Formula, Space group, Functional, Result, measured
ZrTiAl, No. 63, r²SCAN, (ρλ)_max (worst transport axis) 31.0 ×10⁻¹⁶ Ω m², -
BiTiS₂, No. 166, r²SCAN, L* value 72; colour parameter a* -1; CIE 1976 b* coordinate 0.00; CIELAB chroma C* 1, -
La₂PtZn, No. 11, r²SCAN, interband contribution to ε2 at 0.5 eV 85; interband contribution to ε2 at 0.75 eV 52; interband contribution to ε2 at 1 eV 40; interband contribution to ε2 at 1.25 eV 31; interband contribution to ε2 at 1.5 eV 22; interband contribution to ε2 at 2 eV 10, -
AgTeBr4, Cccm, r²SCAN+rVV10, 400–700 nm absorption cross section per volume of a sphere in water in the small-particle limit 42 μm²/μm³; 700–1350 nm absorption cross section per volume of a sphere in water in the small-particle limit 7.1 μm²/μm³, -
ordered Rb₀.₅K₁.₅MoO₄, No. 164, r²SCAN + spin-orbit coupling, magnitude of the valence-band spin splitting 0.00 meV; valence-band spin-splitting coefficient α 0.00 eV Å; spin splitting ΔCB 0.00 meV; spin-splitting parameter α of the conduction band 0.00 eV Å, -
thio-LISICON Li₄GeS₄, -, HSE06, computed Eg^dir 3.72 eV; computed energy gap including spin-orbit interaction 3.64 eV, band gap = 4.13 eV (orthorhombic)
C₈H₁₂CdN₆S₄, No. 14, r²SCAN+rVV10, "hole mass along the a-axis 9.7 m0; hole effective mass mh* normal to the (001) plane 18 m0; m*h,b 30 m0", -
NiTcBr₆, No. 162, r²SCAN+U+rVV10, in-plane (ab) hole effective mass 2.7 m0; hole effective mass along the c axis 6.3 m0, -